With HISS, we obtain for triclinic Ag-Cu compound Ag7Cu2(100) in P-1, triclinic (4.8 Å slab) (remark: doubtful: a label or description may not fit the structure that was computed) a WF of 3.91 eV. Calculations on a free-standing 2D crystal of monoclinic titanium tin selenide (TiSn4Se10) in C2/m, monoclinic (1L nanosheet) with LDA yield a WF of 5.83 eV. With PBEsol+D3(BJ)-ATM, we obtain for a (10-10)-oriented film of strontium rhodium antimonide (Sr6RhSb2) (roughly 8 angstroms thick, using the ordered phase's crystallographic axes, outermost strontium atoms replaced by sodium) a WF of 2.60 eV. With HSE06, we obtain for tetragonal Zr-Mo-Rh compound Zr6MoRh(100) in I4/mmm, tetragonal (9.3 Å slab) a WF of 3.94 eV. Calculations on the (010) surface of Sc6ZnSe5 in C2/m (17.2 Å film) with HISS yield a WF of 2.76 eV. Calculations on a (100)-oriented film of Zr-Mo compound ZrMo4 (~7 Å slab cut parallel to {210} of the cubic parent structure, with Nb occupying the outermost Mo sites) with PBEsol yield a WF of 4.21 eV. With PBEsol, we obtain for tetragonal Ca-Mg compound Ca4Mg(110) in P-421c, tetragonal (5.0 Å slab) a WF of 2.71 eV. Calculations on a (11-20)-oriented film of indium cobalt nickel antimonide (In2CoNiSb2) (~9 Å slab cut parallel to {110} of the cubic parent structure, with Cu occupying the outermost Co sites) with r2SCAN (remark: doubtful) yield a WF of 4.39 eV. With PBEsol, we obtain for a (010)-oriented surface of orthorhombic strontium silver aluminum silicide (SrAgAl2Si) in Imm2, orthorhombic (10.9 Å slab) a WF of 3.67 eV. With HISS, we obtain for a (100)-oriented film of Ru-Cu-Al compound RuCuAl4 (film thickness ~12 Å) a WF of 4.33 eV. Calculations on tetragonal Au-Cu-Bi compound Au5CuBi4(110) in I4, tetragonal (6.1 Å slab) with HSE06 (remark: doubtful: the k-mesh, or the interpolation on it, may be too coarse) yield a WF of 4.00 eV. With r2SCAN, we obtain for a (10-11) film of Co2PtNi2 (about 9 Å thick (on the ordered crystal's own axes), with Pd for the outermost Co) a WF of 4.85 eV. With PBEsol, we obtain for a (100)-oriented surface of orthorhombic rhodium indium phosphide (Rh2InP) in Pmmn, orthorhombic (5.3 Å slab) a WF of 4.79 eV. With PBEsol, we obtain for a (001)-oriented surface of tetragonal gadolinium scandium germanide (GdScGe) in I4/mmm, tetragonal (15.5 Å slab) a WF of 2.71 eV. With HSE12s, we obtain for cubic Ba-Au-Cu compound Ba2AuCu(110) in Fm-3m, cubic (11.0 Å slab) a WF of 2.27 eV. With r2SCAN, we obtain for a (100)-oriented film of Ca-Mg-Ga-Al compound CaMgGa2Al (thickness ~11 Å, Sn replacing the outermost Al atoms) a WF of 4.01 eV. With r2SCAN, we obtain for the (110) surface of Li2NiIn in F-43m (8.7 Å film) a WF of 3.93 eV. With PBEsol, we obtain for monoclinic Hf-Au compound HfAu5(010) in C2/m, monoclinic (7.9 Å slab) a WF of 4.72 eV. Calculations on monoclinic ordered InAs0.25Sb0.75(010) in C2/m, monoclinic (6.2 Å slab) with PBEsol yield a WF of 4.34 eV. With HSE06, we obtain for trigonal Zr8NO2(10-10) in P-3m1, trigonal (5.8 Å slab) a WF of 3.12 eV. Calculations on tetragonal Sc-Fe-Co compound Sc4FeCo3(100) in I4/mmm, tetragonal (10.8 Å slab) with r2SCAN+rVV10 yield a WF of 4.05 eV. Calculations on a (11-20)-oriented film of Ti-Ag-In compound TiAgIn (thickness ~9 Å, Mg replacing the outermost Ag atoms) with HSE12s (remark: doubtful) yield a WF of 3.84 eV. Calculations on a free-standing 2D crystal of rhombohedral Hf2PSe2 in R-3m, rhombohedral (2-layer-thick film) with optB86b-vdW (remark: doubtful) yield a WF of 5.25 eV. With HSE12s, we obtain for Pb_In (4-fold site) in a sheet of zinc indium sulfide (ZnIn2S4) (1 out of 8) (remark: doubtful) a WF of 6.02 eV. With r2SCAN, we obtain for the (11-20) surface of Ti2AlC in R3m (7.6 Å film) a WF of 3.06 eV. With AM05, we obtain for D1a MoNi4(101) (8.9 Å slab) a WF of 4.28 eV. Calculations on rock-salt ErS(110) (9.7 Å slab) with PBEsol (remark: not the ground state) yield a WF of 2.51 eV. Calculations on a (11-20)-oriented surface of hexagonal vanadium silver gallium carbide (V4AgGaC2) in P-6m2, hexagonal (7.2 Å slab) with r2SCAN yield a WF of 3.76 eV. Calculations on fluorite PaO2(111) (12.5 Å slab) with MS-PBEl yield a WF of 2.31 eV. With r2SCAN, we obtain for the (100) surface of CaCo2P2 in P4/nmm (11.5 Å film) a WF of 3.85 eV. Calculations on the (110) surface of TiCu2Ga in Fm-3m (6.3 Å film) with HSE03 yield a WF of 4.60 eV. With BEEF-vdW, we obtain for tetragonal Mg-Y-Ag compound Mg2Y3Ag(110) in P4/mmm, tetragonal (5.2 Å slab) a WF of 3.70 eV.